Computed values

1. ScCa3Ba4Sb4 [#121]: vdW-DF3-opt1 enthalpy of mixing ΔH_mix from the P4/nmm end members BaCaSb and BaScSb 25.04 meV atom⁻¹